| compound | space group | theory | result |
|---|---|---|---|
| orthorhombic CaPdZn2 | Cmcm | r2SCAN | imaginary part of the dielectric constant due to interband transitions at 3 eV 6.6; imaginary part of the dielectric constant due to interband transitions at 5 eV 3.1 |
| tetragonal Na2MoF6 | P42/mnm | r2SCAN+U | energy above the convex hull 0.0 meV atom⁻¹; D_calc 3.35 g cm⁻³ |